crystal, symmetry, system, method, work function [eV], expt.
samarium rhodium carbide (SmRh3C), "Pm-3m, #221", "(110) surface plane, terminated by a half layer of Rh, with SmRhC beneath", r2SCAN, 3.67, -
Ag4CuF5, I4/m, "(310) surface, ending in F over F and Ag", r2SCAN, 5.51, -
Cu10Sn3, P63/m, "(0001) surface, ending in CuSn3 over 4 Cu", r2SCAN, 4.82, -
vanadium (V), "Im-3m, #229", "(211) surface plane, V-terminated, with V beneath", r2SCAN, 3.93, V (Im-3m): work function = 4.41 eV (contact potential)
Ca3Cu4Al2, C2/m, "(20-1) surface, ending in Ca over Ca and Cu", r2SCAN, 2.74, -
zirconium tungsten silicide (Zr2WSi2), "P4/mbm, #127", "(110) surface plane, Si-terminated, with Zr beneath", r2SCAN, 4.21, -
(110)-oriented intermetallic NpCu4Al8 surface, "I4/mmm, #139", "terminated by a half layer of Cu, with 2 Al beneath", r2SCAN, 4.19, -
V6CrMn, Amm2, "(011) surface, ending in 2 V over 2 V and VCr", r2SCAN, 4.06, -
BaCaAu2In2, P-3m1, "(10-10) surface, ending in half a plane of BaCa over AuIn", r2SCAN, 2.81, -
AgTi3S6, P-31c, "(10-10) surface, ending in AgTi2S4 over Ti2S4", r2SCAN, 5.28, -
(10-11)-oriented zirconium thallium carbide MAX phase surface, -, "Zr-terminated, with C beneath", r2SCAN, 3.17, -
(10-11)-oriented CaCu5-type Fe5Th surface, -, "Fe-terminated, with Fe and Fe beneath", r2SCAN, 3.85, -